Calculated properties

cubic SrF2 [Fm-3m, no. 225], -2.25% equibiaxial strain in (001), other strain components zero
functional: LDA
energy relative to the unstrained cell: 9.998 meV/atom
mean in-plane stress, positive in tension: -4.953 GPa

LiNbO3-type MgSiO3, uniaxial strain ∥ [1-100]: -2.4%
functional: r2SCAN
energy relative to the unstrained cell: 6.607 meV/atom
uniaxial stress, positive in tension: -10.65 GPa

BaSrZr2O6 [Pmm2], -1.5% uniaxial strain along [010]
functional: PBEsol
energy relative to the unstrained cell: 2.902 meV/atom
uniaxial stress, positive in tension: -4.054 GPa

antiperovskite Ca3SnO, uniaxial strain ∥ [001]: +2.25%
functional: CHGNet 0.3.0+D3(BJ) (machine-learned potential)
energy relative to the unstrained cell: 1.644 meV/atom
uniaxial stress, positive in tension: 1.335 GPa

orthorhombic LaInO3 [Pnma], +2% biaxial strain in the (001) plane, other dimensions held
functional: PET-MAD-S 1.6 (machine-learned potential)
energy relative to the unstrained cell: 11.21 meV/atom
mean in-plane stress, positive in tension: 6.091 GPa

TlO4Cl [F-43m], +1.5% biaxial strain in the (110) plane
functional: PBE
energy relative to the unstrained cell: 0.114 meV/atom
mean in-plane stress, positive in tension: 0.258 GPa

cristobalite-type BPO4 [I-4], -1.5% uniaxial strain along [110]
functional: MACE-MPA-0 (machine-learned potential)
energy relative to the unstrained cell: 0.738 meV/atom
uniaxial stress, positive in tension: -1.396 GPa

orthorhombic B5N2P3 [Imm2, no. 44], +3% equibiaxial strain in (010), other strain components zero
functional: PBE
energy relative to the unstrained cell: 25.25 meV/atom
mean in-plane stress, positive in tension: 14.14 GPa

monoclinic Na2CaSnO4 [C2/m, no. 12], +1.6% equibiaxial strain in (010)
functional: LDA
remark: doubtful: it includes the strain energy of another functional's geometry
energy relative to the unstrained cell: 10.06 meV/atom

MoSe2, free-standing 2D crystal, under an in-plane biaxial strain of -2%
functional: LAK
energy relative to the unstrained cell: 11.98 meV/atom
mean in-plane stress, positive in tension: -2.955 N/m

Mo3InTe3 [P63/m], +1% uniaxial strain along [11-20]
functional: PBE
energy relative to the unstrained cell: 0.235 meV/atom
uniaxial stress, positive in tension: 0.279 GPa

zinc-blende GaN [F-43m, no. 216], +1.5% equibiaxial strain in (001)
functional: r2SCAN+D4
energy relative to the unstrained cell: 4.180 meV/atom
mean in-plane stress, positive in tension: 3.899 GPa

monoclinic ordered In2.5Al0.5N2P [Cm, no. 8], uniaxial strain ∥ [100]: +1.2%
functional: MACE-MPA-0+D3(BJ) (machine-learned potential)
energy relative to the unstrained cell: 0.718 meV/atom
uniaxial stress, positive in tension: 1.107 GPa

rhombohedral MoSeTe [R3m, no. 160], +2.4% equibiaxial strain in (0001), other strain components zero
functional: LDA
energy relative to the unstrained cell: 15.44 meV/atom
mean in-plane stress, positive in tension: 4.458 GPa

TiMo2Ni9 [R3m], +1% uniaxial strain along [0001], other dimensions held
functional: EAM (force field)
energy relative to the unstrained cell: 1.008 meV/atom
uniaxial stress, positive in tension: 2.640 GPa

Cd2ZnS2Se [Imm2], -2.4% biaxial strain in the (010) plane, other dimensions held
functional: LDA
energy relative to the unstrained cell: 13.41 meV/atom
mean in-plane stress, positive in tension: -4.011 GPa